Simulation summary

With PBEsol+D3(BJ), we obtain for ordered BaSn₀.₅Ge₀.₅ (Amm2, #38) a N(E) within ~0.2 eV of EF of 0.392 states/eV per atom and a mean Fermi speed of 3.004 10⁵ m/s. Calculations on ordered PtS₀.₅Se₁.₂₅Te₀.₂₅ (P3m1, #156) (biaxially strained by +1.5% in the (0001) plane) with HSE06+D3(BJ) yield a computed band gap Eg of 0.00 eV.